Computed values

r²SCAN+rVV10 and r²SCAN predicts that InBaAsO (#26) has a mean polar LO phonon energy of 33 meV.
r²SCAN+rVV10 and r²SCAN gives rock salt lead monotelluride a mean polar LO phonon energy of 15 meV.
r2SCAN meta-GGA gives PtSnSe (P213) a mean polar LO phonon energy of 21 meV.
r²SCAN+rVV10 and r²SCAN gives ScAgTe2 (#164) a mean polar LO phonon energy of 22 meV.
r2SCAN meta-GGA gives Y6MgSi2S14 (P3) a mean polar LO phonon energy of 36 meV.
r2SCAN meta-GGA predicts that YAlO3 (Pmc21) has a mean polar LO phonon energy of 78 meV.
r²SCAN+rVV10 and r²SCAN predicts that GeAsTe3 (#162) has a mean polar LO phonon energy of 15 meV.
r²SCAN+rVV10 and r²SCAN gives orthorhombic germanium disulphide a mean polar LO phonon energy of 35 meV.
r²SCAN+rVV10 and r²SCAN gives ZrBa2S4 (#139) a mean polar LO phonon energy of 34 meV.
r2SCAN meta-GGA gives ZrCu2SeS2 (#12) a mean polar LO phonon energy of 27 meV.
r²SCAN+rVV10 and r²SCAN gives BiTeCl (bismuth tellurium chloride) (#186) a mean polar LO phonon energy of 20 meV.
r²SCAN+rVV10 and r²SCAN gives γ′-GaSe (R-3m) a mean polar LO phonon energy of 31 meV.
r2SCAN meta-GGA predicts that TmN (Fm-3m) has a mean polar LO phonon energy of 69 meV.
r2SCAN meta-GGA predicts that Ca2ZnAs2 (Cmc21) has a mean polar LO phonon energy of 29 meV.
r2SCAN meta-GGA gives VGaSr2O6 (#225) a mean polar LO phonon energy of 79 meV.
r²SCAN+rVV10 and r²SCAN predicts that InSbS (Cm) has a mean polar LO phonon energy of 25 meV.
r2SCAN meta-GGA gives MgB2C2 (#64) a mean polar LO phonon energy of 69 meV.
r2SCAN meta-GGA predicts that LiCa2C3H (#127) has a mean polar LO phonon energy of 49 meV.
r2SCAN meta-GGA gives Ca4N2Se (#63) a mean polar LO phonon energy of 43 meV.
r²SCAN+rVV10 and r²SCAN predicts that BaSrS2 (R-3m) has a mean polar LO phonon energy of 34 meV.
r2SCAN meta-GGA predicts that NdHO (neodymium hydride oxide) (#129) has a mean polar LO phonon energy of 85 meV.
r2SCAN meta-GGA gives ordered ZnSe0.5S0.5 (#115) a mean polar LO phonon energy of 37 meV.
r2SCAN meta-GGA gives SnZn2SiN4 (#31) a mean polar LO phonon energy of 81 meV.
r²SCAN+rVV10 and r²SCAN gives Y2CaSe2S2 (#10) a mean polar LO phonon energy of 36 meV.